Calculated properties

Q: What does B3LYP give for Cs4BaSrCd2As4 (space group I-42m, tetragonal)?
A: The energy of mixing from Cs2SrCdAs2 and Cs2BaCdAs2 in the P-4m2 structure is 1.761 meV/atom.